Computed values

* MgPtZn2 intermetallic (Fm-3m): r2SCAN n(Pt 5d) per atom summed over filled states 9.4, mean energy of the filled platinum 5d states measured from the Fermi level -3.63 eV, n(Zn 3d) per atom summed over filled states 10, mean energy of the filled zinc 3d states measured from the Fermi level -7.77 eV
* C18H38FeN14Ni (P-1): r2SCAN+rVV10 n(N 2p) per atom summed over filled states 3.8, occupied N 2p band centre relative to the VBM -5.22 eV, n(H 1s) per atom summed over filled states 0.6, occupied H 1s band centre relative to the VBM -6.71 eV